At the HSE06 ΔSCF on r2SCAN+rVV10 geometries level, a surface Si atom (bonded to 3 Si, and to I of the adsorbate; 1.5 Å below the adsorbate-free surface's top heavy atom) beside reacted SiH2I2 (split into FH2ISi (with F from the slab, with no bond to the surface) and I (on Si)) on Si(100)-(2×1):F with F–Si–Si–F dimers (adsorption density 0.85 nm⁻²) (remark: its lab check passed, but had no case like this; other products may be lower) shows a core-level Si 2p3/2 binding energy (from the vacuum level of the adsorbate-free surface, calibrated to one measured line) of 106.35 eV and a core-level Si 2p3/2 binding-energy shift (relative to the substrate's own line) of 0.63 eV.
According to r2SCAN ΔSCF on r2SCAN+rVV10 geometries, a surface Si atom (bonded to H, Si and Ge, and to Cl of the adsorbate; 0.1 Å below the adsorbate-free surface's top heavy atom) beside reacted InCl3 (inserted into a surface Ge-Si bond) on H/Si₀.₅Ge₀.₅(100)-(2×1) with two H per dimer, one on each atom (adsorption density 0.82 nm⁻²) (remark: its lab check passed, but had no case like this; one random arrangement of the alloy; other products may be lower) has a core-level Si 2p3/2 binding energy (from the vacuum level of the adsorbate-free surface, calibrated to one measured line) of 105.17 eV, a core-level Si 2p3/2 binding-energy shift (relative to the substrate's own line) of 1.21 eV, an initial-state part of the Si 2p3/2 shift (relative to the substrate's own line) of 0.78 eV and a final-state (screening) part of the Si 2p3/2 shift (relative to the substrate's own line) of 0.43 eV.